Simulation summary

Crystal & Symmetry & System & Functional & Remark & Result \\
\hline
Y8Pt3PSe4 & R-3m & Co substituting for Pt, 1 in 6 & r²SCAN+SOC & - & DOS near EF (about ±0.4 eV) 0.582 states/eV per atom \\
LaPd4Zn & Cmmm & - & DFT-HSE06 & - & DOS near EF (about ±0.4 eV) 0.264 states/eV per atom \\
YLaSeS & R3m & (11-20)-oriented surface, 12.1 Å film & mBEEF & doubtful: it includes the strain energy of another functional's geometry & surface energy γ 0.88 J m⁻² \\
CsScHgF6 & P312 & neutral F interstitial, 27-atom cell & DD-r²SCANH & - & calculated max. energy gap near EF 4.834 eV; calculated occupied-unoccupied gap 4.039 eV; net magnetic moment of the simulation cell (spin only) 1 Bohr magnetons; maximum local spin moment 0.621 Bohr magnetons \\